Calculated properties

## the reaction C2H4* → CH2CH* + H* on Mo(110)
optB88-vdW//rev-vdW-DF2 results
remark: the same calculation in rev-vdW-DF2 missed its lab check
barrier height from the adsorbed reactant to the transition state: 0.47 eV
ETS − E(gas-phase reactant): -1.19 eV

## the reaction Al(EtCp)(CH3)* → Al(EtCp)* + CH3* on Al/Ir-terminated IrAl(110)
r²SCAN+rVV10//rev-vdW-DF2 results
remark: the same calculation in rev-vdW-DF2 missed its lab check; close to its periodic image, so may depend on the cell's size; a lower path, on which other bonds change too, may exist; a much lower path may exist
barrier height from the adsorbed reactant to the transition state: 1.80 eV

## dissociation of adsorbed CoCl into adsorbed Co and adsorbed Cl on Co/Si-terminated CoSi(100)
optB88-vdW//rev-vdW-DF2 results
remark: the same calculation in rev-vdW-DF2 missed its lab check
barrier height from the adsorbed reactant to the transition state: 0.79 eV

## CHCH₂CHC(ads) → CCH₂CHC(ads) + H(ads) on the Rh(211) surface
RPBE//rev-vdW-DF2 results
barrier height from the adsorbed reactant to the transition state: 0.52 eV

## the reaction AlBr3* → AlBr2* + Br* on W(110)
rev-vdW-DF2 results
remark: this method missed its lab check; a pose with a barely broken bond is lower
barrier height from the adsorbed reactant to the transition state: 0.00 eV

## CH₂C* dissociation into CH₂* and C* on the Al/Co-terminated CoAl(110) surface
r²SCAN+rVV10//rev-vdW-DF2 results
remark: the same calculation in rev-vdW-DF2 missed its lab check; the slab's lower magnetic state isn't used
barrier height from the adsorbed reactant to the transition state: 2.08 eV

## reaction NbCp2* → Nb(cyclo[CCHCHCHCH])(Cp)* + H* on Si-terminated NbSi2(10-12)
optB88-vdW//rev-vdW-DF2 results
remark: the same calculation in rev-vdW-DF2 missed its lab check
barrier height from the adsorbed reactant to the transition state: 0.22 eV

## the reaction Ru(cymene)(tmm)* → Ru(CH2C(CH)CH2)(cymene)* + H* on Ru(0001) precovered with 10.1 H per nm², 1.59 nm² cell, cymene: p-cymene, tmm: trimethylenemethane
r²SCAN+rVV10//rev-vdW-DF2 results
remark: the same calculation in rev-vdW-DF2 missed its lab check on clean surfaces' barriers; the search may have missed a lower arrangement of the layer
barrier height from the adsorbed reactant to the transition state: 0.28 eV

## the reaction SiH2OC(CH3)(CHC(CH3)(O))* → acac* + SiH2* on Ni/Si-terminated NiSi(010) (axes b < a < c), acac: acetylacetonate
RPBE//rev-vdW-DF2 results
barrier height from the adsorbed reactant to the transition state: 0.09 eV

## cyclo[CH₂CH₂CH₂CH₂CHCH](ads) → cyclo[CH₂CH₂CH₂CHCHCH](ads) + H(ads) over Al-terminated RuAl (100)
optB88-vdW//rev-vdW-DF2 results
remark: the same calculation in rev-vdW-DF2 missed its lab check
barrier height from the adsorbed reactant to the transition state: 0.77 eV
ETS − E(gas-phase reactant): -0.19 eV

## SiH₂N(C(CH₃)(NCH(CH₃)₂))(CH(CH₃)₂)* dissociation on Si-terminated CoSi₂(111) (forming SiHN(C(CH₃)(NCH(CH₃)₂))(CH(CH₃)₂)* + H*)
optB88-vdW//rev-vdW-DF2 results
remark: the same calculation in rev-vdW-DF2 missed its lab check
barrier height from the adsorbed reactant to the transition state: 0.61 eV

## the reaction SiCl(CH3)2* → Si(CH3)2* + Cl* on Ir(111)
optB88-vdW//rev-vdW-DF2 results
remark: the same calculation in rev-vdW-DF2 missed its lab check
barrier height from the adsorbed reactant to the transition state: 0.48 eV

## SiH₂F₂* → SiH₂F* + F* on the Mo/Si-terminated (110) surface of tetragonal MoSi₂
r²SCAN+rVV10//rev-vdW-DF2 results
remark: the same calculation in rev-vdW-DF2 missed its lab check; it probably has a faster way to split
barrier height from the adsorbed reactant to the transition state: 0.94 eV
ETS − E(gas-phase reactant): -0.50 eV

## the reaction CHCHCHCHCHCH2CHC* → CHCHCHCHCHCHCHC* + H* on Al-terminated θ-CuAl2(001)
rev-vdW-DF2 results
remark: this method missed its lab check
barrier height from the adsorbed reactant to the transition state: 1.03 eV

## reaction cyclo[CH2CHCHCHCHCH]* → C6H6* + H* on Ru/Si-terminated CsCl-type RuSi(110)
rev-vdW-DF2 results
remark: this method missed its lab check
barrier height from the adsorbed reactant to the transition state: 0.78 eV

## the reaction CH2CH* → CH2* + CH* on Si-terminated TiSi(210) (axes b < c < a)
RPBE//rev-vdW-DF2 results
barrier height from the adsorbed reactant to the transition state: 1.55 eV

## reaction CoO(tmeda)* → Co(tmeda)* + O* on Co(0001), tmeda: tetramethylethylenediamine
r²SCAN+rVV10//rev-vdW-DF2 results
remark: the same calculation in rev-vdW-DF2 missed its lab check; the top lies below the separated reactants or products
barrier height from the adsorbed reactant to the transition state: 0.16 eV

## Hf(NH₂)I₂(ads) → Hf(NH)I₂(ads) + H(ads) on HfN(100) with mixed Hf/N termination
RPBE//rev-vdW-DF2 results
remark: the program warned about an electronic state; the barrier may be too low, as DFT didn't follow the whole path
barrier height from the adsorbed reactant to the transition state: 0.67 eV

## N(CH₃)₃(ads) → CH₃N(CH₂)CH₃(ads) + H(ads) on the Ni(111) surface
rev-vdW-DF2 results
remark: this method missed its lab check
barrier height from the adsorbed reactant to the transition state: 0.81 eV
ETS − E(gas-phase reactant): -0.30 eV

## the reaction CCCHCHCC* → CHCHCC* + C2* on Si/Ti-terminated C54-TiSi2(131) (axes a < b < c)
r²SCAN+rVV10//rev-vdW-DF2 results
remark: the same calculation in rev-vdW-DF2 missed its lab check; the saddle has no imaginary mode on a rigid slab; a much lower path may exist; the saddle is mainly another motion than the bond's breaking
barrier height from the adsorbed reactant to the transition state: 1.78 eV

## the reaction SiH2OCH3* → CH3O* + SiH2* on Si-terminated TaSi2(10-12)
r²SCAN+rVV10//rev-vdW-DF2 results
remark: the same calculation in rev-vdW-DF2 missed its lab check; the surface itself rearranges
barrier height from the adsorbed reactant to the transition state: 0.20 eV

## Al(CH₃)₂Cl* → Al(CH₃)Cl* + CH₃* reaction on aluminum-terminated γ-TiAl(110)
RPBE//rev-vdW-DF2 results
barrier height from the adsorbed reactant to the transition state: 0.08 eV
ETS − E(gas-phase reactant): -0.42 eV

## CH₃NC(ads) → CH₂NC(ads) + H(ads) on the Cu(111) surface
r²SCAN+rVV10//rev-vdW-DF2 results
remark: the same calculation in rev-vdW-DF2 missed its lab check
barrier height from the adsorbed reactant to the transition state: 1.47 eV

## the reaction CH2* → CH* + H* on Al/Sc-terminated Al3Sc(111)
r²SCAN+rVV10//rev-vdW-DF2 results
remark: the same calculation in rev-vdW-DF2 missed its lab check
barrier height from the adsorbed reactant to the transition state: 1.38 eV

## loss of Cl from Al(CH₃CH(CH₂)CH₃)Cl* to form Al(CH₃CH(CH₂)CH₃)* and Cl* on the mixed Al/Rh termination of RhAl(110)
rev-vdW-DF2 results
remark: this method missed its lab check
barrier height from the adsorbed reactant to the transition state: 0.12 eV

## the reaction SiCl2I2* → SiClI2* + Cl* on Si-terminated PtSi(011) (axes b < a < c)
r²SCAN+rVV10//rev-vdW-DF2 results
remark: the same calculation in rev-vdW-DF2 missed its lab check; a pose with a barely broken bond is lower; further bonds break past the saddle
barrier height from the adsorbed reactant to the transition state: 0.36 eV

## surface decomposition of AlF₂* to AlF* + F* on the Al termination of Al₃Ti(110)
rev-vdW-DF2 results
remark: this method missed its lab check
barrier height from the adsorbed reactant to the transition state: 0.59 eV

## reaction Ti(CH3CH(CH3)O)2(NH3)* → Ti(CH3CH(CH3)O)2(NH2)* + H* on N/Ti-terminated TiN(100)
optB88-vdW//rev-vdW-DF2 results
remark: the same calculation in rev-vdW-DF2 missed its lab check; the barrier may be too low, as DFT didn't follow the whole path
barrier height from the adsorbed reactant to the transition state: 0.45 eV

## dissociation of adsorbed CH₂CNCH₂ into adsorbed CH₂CN and CH₂ on the Si-terminated NiSi₂(111) surface
r²SCAN+rVV10//rev-vdW-DF2 results
remark: the same calculation in rev-vdW-DF2 missed its lab check
barrier height from the adsorbed reactant to the transition state: 1.00 eV

## AlCl₃(ads) → AlCl₂(ads) + Cl(ads) on NiAl(110) with mixed Al/Ni termination
RPBE//rev-vdW-DF2 results
barrier height from the adsorbed reactant to the transition state: 0.47 eV
ETS − E(gas-phase reactant): -0.32 eV

## CH₃C(O)CHC(CH₂)O(ads) → CH₃C(O)CHCCH₂(ads) + O(ads) on Si-terminated IrSi(011) (axes b < a < c)
RPBE//rev-vdW-DF2 results
barrier height from the adsorbed reactant to the transition state: 1.16 eV

## Al(N(CH₃)₂)2I → Al(N(CH₃)₂)I + N(CH₃)₂ (all species adsorbed, Al₃Ta(110), Al termination)
optB88-vdW//rev-vdW-DF2 results
remark: the same calculation in rev-vdW-DF2 missed its lab check
barrier height from the adsorbed reactant to the transition state: 0.97 eV
ETS − E(gas-phase reactant): -2.26 eV